DFT results

MgBe3O4 (space group Cm) by r²SCAN (remark: doubtful: it includes the strain energy of another functional's geometry) -> energy of mixing from BeO and MgO in the P63mc structure 138.1 meV/atom